Simulation summary

- amorphous indium gallium zinc oxide with an atomic ratio of In:Ga:Zn = 2:1:1, O atom (bonded to 3 In and 1 Ga; 3.31 Å from the defect) at an O vacancy with one H 2.1 Å away (charge -1; as H on metal; the missing O was bonded to 2 Ga and 1 Zn; the metals nearest to the vacant site are Ga at 1.6 Å, Zn at 1.9 Å, Ga at 1.9 Å, Ga at 2.7 Å and Zn at 3.4 Å): HSE06 on r2SCAN geometries (remark: such values missed their lab check; a learned potential made the glass; it may ionize in a larger cell; metals trap two of the electrons, and in HSE06 such forms are almost never as stable as charge +1) nuclear quadrupole coupling constant C_Q of ¹⁷O -1.20 MHz
- non-crystalline In-Ga oxide of metal composition In:Ga = 1:1, O atom (bonded to 3 In and 1 Ga; 3.93 Å from the defect) at interstitial H (charge +1; as a hydroxyl; nearest metals In at 2.5 Å, Ga at 2.5 Å, Ga at 2.7 Å, Ga at 3.1 Å and Ga at 3.1 Å): LAK on r2SCAN geometries (remark: such values missed their lab check; a learned potential made the glass; includes a lasting rearrangement of the glass) nuclear quadrupole coupling constant C_Q of ¹⁷O -1.55 MHz
- amorphous In-Ga-Zn oxide (In:Ga:Zn = 4:1:1), O atom (bonded to 2 In and 2 Ga; 2.61 Å from the defect) at an O vacancy (charge 0; the missing O was bonded to 3 In; nearest metals In at 1.7 Å, In at 2.1 Å, In at 2.5 Å, In at 3.1 Å and In at 3.1 Å): r²SCAN (remark: such values missed their lab check; a learned potential made the glass; it may ionize in a larger cell) nuclear quadrupole coupling constant C_Q of ¹⁷O -3.58 MHz, EFG tensor asymmetry 0.52
- non-crystalline Ga-Zn oxide of metal composition Ga:Zn = 1:1, O atom (bonded to 2 Ga and 1 Zn; 3.38 Å from the defect) at interstitial H (charge -1; as H on metal; nearest metals Zn at 1.6 Å, Zn at 1.8 Å, Ga at 3.1 Å, Ga at 3.1 Å and Zn at 3.3 Å): HSE06 on r2SCAN geometries (remark: such values missed their lab check; a learned potential made the glass; usually not the lowest form at this charge) nuclear quadrupole coupling constant C_Q of ¹⁷O 5.91 MHz
- non-crystalline Ga-Zn oxide of metal composition Ga:Zn = 5:1, O atom (bonded to 3 Ga and 1 Zn at 1.87 to 2.49 Å), undefected host, quenched structure no. 8: r2SCAN with semicore states (remark: such values missed their lab check; a learned potential made the glass) nuclear quadrupole coupling constant C_Q of ¹⁷O 3.97 MHz
- amorphous In-Zn oxide (In:Zn = 2:1), O atom (bonded to 3 In and 1 Zn; 2.88 Å from the defect) at an O vacancy holding one H (charge +1; as H on metal; the missing O was bonded to 2 In and 2 Zn; nearest metals Zn at 2.2 Å, Zn at 2.3 Å, In at 2.3 Å, In at 2.6 Å and In at 3.0 Å): LAK on r2SCAN geometries (remark: such values missed their lab check; a learned potential made the glass) nuclear quadrupole coupling constant C_Q of ¹⁷O -3.46 MHz
- amorphous indium gallium zinc oxide with an atomic ratio of In:Ga:Zn = 2:1:3, O atom (bonded to 1 In and 2 Zn; to 1 In and 3 Zn without the defect; 3.05 Å from the defect) at an O vacancy holding one H (charge +1; as H on metal; the missing O was bonded to 2 In and 2 Zn; nearest metals Zn at 2.0 Å, In at 2.3 Å, In at 2.3 Å, Zn at 3.0 Å and Zn at 3.1 Å): LAK on r2SCAN geometries (remark: such values missed their lab check; a learned potential made the glass) nuclear quadrupole coupling constant C_Q of ¹⁷O 4.76 MHz
- amorphous indium gallium zinc oxide with an atomic ratio of In:Ga:Zn = 3:1:1, O atom (neighbours Zn at 2.12 Å (which has 4 O), In at 2.12 Å (4 O), In at 2.14 Å (4 O), In at 2.18 Å (6 O); 1.92 Å from the defect) at an O vacancy holding one H (charge +1; as H on metal; the missing O was bonded to 3 In and 1 Zn; nearest metals In at 2.1 Å, In at 2.2 Å, Zn at 2.2 Å, In at 2.4 Å and Ga at 2.9 Å): r²SCAN (remark: such values missed their lab check; a learned potential made the glass) nuclear quadrupole coupling constant C_Q of ¹⁷O 1.85 MHz, EFG tensor asymmetry 0.77
- amorphous Ga-Zn oxide (Ga:Zn = 1:5), O atom (bonded to 4 Zn at 1.98 to 2.05 Å), defect-free, quenched sample 6: LAK on r2SCAN geometries (remark: such values missed their lab check; a learned potential made the glass) nuclear quadrupole coupling constant C_Q of ¹⁷O 1.72 MHz
- non-crystalline Ga-Zn oxide of metal composition Ga:Zn = 2:1, O atom (bonded to 2 Ga and 1 Zn; 2.68 Å from the defect) at an O vacancy with two H 3.4 and 5.8 Å away (charge +2; as one H on metal and a hydroxyl; the missing O was bonded to 2 Ga and 1 Zn; the metals nearest to the vacant site are Ga at 1.7 Å, Ga at 2.0 Å, Zn at 2.2 Å, Ga at 3.3 Å and Zn at 3.4 Å): r²SCAN (remark: such values missed their lab check; a learned potential made the glass; includes a lasting rearrangement of the glass) nuclear quadrupole coupling constant C_Q of ¹⁷O -4.92 MHz, EFG tensor asymmetry 0.84
- non-crystalline In-Zn oxide of metal composition In:Zn = 5:1, O atom (neighbours Zn at 1.99 Å (which has 4 O), In at 2.11 Å (6 O), In at 2.12 Å (5 O); 3.23 Å from the defect) at an O vacancy (charge 0; the missing O was bonded to 3 In and 1 Zn; nearest metals In at 2.0 Å, In at 2.2 Å, In at 2.5 Å, Zn at 3.3 Å and In at 3.5 Å): HSE06 on r2SCAN geometries (remark: such values missed their lab check; a learned potential made the glass; it may ionize in a larger cell) nuclear quadrupole coupling constant C_Q of ¹⁷O 4.96 MHz, EFG tensor asymmetry 0.56
- amorphous indium gallium zinc oxide with an atomic ratio of In:Ga:Zn = 3:2:1, O atom (bonded to 1 In, 1 Ga and 2 Zn; 3.67 Å from the defect) at interstitial H (charge +1; as a hydroxyl; nearest metals Ga at 2.2 Å, Ga at 2.4 Å, Zn at 2.5 Å, In at 3.0 Å and In at 3.0 Å): r²SCAN (remark: such values missed their lab check; a learned potential made the glass; the sign means little, as η is near 1) nuclear quadrupole coupling constant C_Q of ¹⁷O 2.17 MHz, EFG tensor asymmetry 0.90
- non-crystalline Ga-Zn oxide of metal composition Ga:Zn = 1:2, O atom (bonded to 1 Ga and 3 Zn; 3.15 Å from the defect) at interstitial H (charge -1; as H on metal; nearest metals Zn at 1.6 Å, Zn at 2.0 Å, Zn at 2.4 Å, Ga at 2.5 Å and Ga at 2.9 Å): LAK on r2SCAN geometries (remark: such values missed their lab check; a learned potential made the glass; usually not the lowest form at this charge; includes a lasting rearrangement of the glass) nuclear quadrupole coupling constant C_Q of ¹⁷O 2.42 MHz
- amorphous indium gallium zinc oxide with an atomic ratio of In:Ga:Zn = 1:2:1, O atom (bonded to 1 In and 2 Ga; to 2 In and 2 Ga without the defect; 3.34 Å from the defect) at an O vacancy holding one H (charge -1; as H on metal; the missing O was bonded to 1 In and 2 Ga; nearest metals Ga at 1.7 Å, Ga at 2.1 Å, Ga at 2.5 Å, In at 3.2 Å and In at 3.4 Å): HSE06 on r2SCAN geometries (remark: such values missed their lab check; a learned potential made the glass; metals trap two of the electrons, and in HSE06 such forms are almost never as stable as charge +1; includes a lasting rearrangement of the glass) nuclear quadrupole coupling constant C_Q of ¹⁷O 4.88 MHz
- amorphous indium gallium zinc oxide with an atomic ratio of In:Ga:Zn = 1:1:2, O atom (bonded to 1 Ga and 2 Zn; 3.30 Å from the defect) at an O vacancy with one H 3.4 Å away (charge -1; as H on metal; the missing O was bonded to 1 Ga and 3 Zn; the metals nearest to the vacant site are Zn at 1.5 Å, Ga at 1.6 Å, Zn at 2.8 Å, Zn at 3.3 Å and Zn at 3.4 Å): LAK on r2SCAN geometries (remark: such values missed their lab check; a learned potential made the glass; metals trap two of the electrons, and in HSE06 such forms are almost never as stable as charge +1) nuclear quadrupole coupling constant C_Q of ¹⁷O 4.80 MHz
- amorphous Ga2O3 (a-Ga2O3), O atom (bonded to 3 Ga; 3.52 Å from the defect) at an O vacancy holding two H (charge +2; as one H on metal and a hydroxyl; the missing O was bonded to 3 Ga; nearest metals Ga at 1.9 Å, Ga at 2.3 Å, Ga at 2.5 Å, Ga at 2.7 Å and Ga at 2.9 Å): HSE06 on r2SCAN geometries (remark: such values missed their lab check; a learned potential made the glass) nuclear quadrupole coupling constant C_Q of ¹⁷O 4.90 MHz